First-principles data

According to HSE06, cesium rubidium vanadium nitride (CsRbV2N4) (F-43m, no. 216) has an atomic volume of 17.5 Å³ per atom.